{"formula": "AlNb3C", "sg": "Cmcm", "xc": "r2SCAN", "electric field gradient (EFG) Vzz at aluminum nuclei [×10²¹ V/m²]": -1.66, "EFG asymmetry parameter η at the Al site": 0.91, "modulus of the aluminum nuclear quadrupole coupling e²Qq/h [MHz]": 5.87, "highest-frequency Al NQR line [MHz]": 1.57, "electric field gradient (EFG) Vzz at carbon nuclei [×10²¹ V/m²]": -0.36, "EFG asymmetry parameter η at the C site": 0.69}
{"formula": "Cs2HgBiH", "sg": "P21/m", "xc": "r²SCAN+rVV10", "electric field gradient (EFG) Vzz at bismuth nuclei [×10²¹ V/m²]": -56.6, "EFG asymmetry parameter η at the Bi site": 0.89, "modulus of the bismuth nuclear quadrupole coupling e²Qq/h [MHz]": 577, "highest-frequency Bi NQR line [MHz]": 89.7, "electric field gradient (EFG) Vzz at hydrogen nuclei [×10²¹ V/m²]": 0.49, "EFG asymmetry parameter η at the H site": 0.09}
{"formula": "vacancy-ordered double perovskite PdRb2Br6", "xc": "r²SCAN+rVV10", "electric field gradient (EFG) Vzz at rubidium nuclei [×10²¹ V/m²]": 0.00, "electric field gradient (EFG) Vzz at palladium nuclei [×10²¹ V/m²]": 0.00, "electric field gradient (EFG) Vzz at bromine nuclei [×10²¹ V/m²]": 55.1, "EFG asymmetry parameter η at the Br site": 0.00, "modulus of the bromine nuclear quadrupole coupling e²Qq/h [MHz]": 412, "highest-frequency Br NQR line [MHz]": 206}
{"formula": "Bi2KCsO4", "sg": "C2", "xc": "r2SCAN", "electric field gradient (EFG) Vzz at cesium nuclei [×10²¹ V/m²]": 10.3, "EFG asymmetry parameter η at the Cs site": 0.83, "modulus of the cesium nuclear quadrupole coupling e²Qq/h [MHz]": 0.850, "highest-frequency Cs NQR line [MHz]": 0.169, "electric field gradient (EFG) Vzz at potassium nuclei [×10²¹ V/m²]": -2.71, "EFG asymmetry parameter η at the K site": 0.11}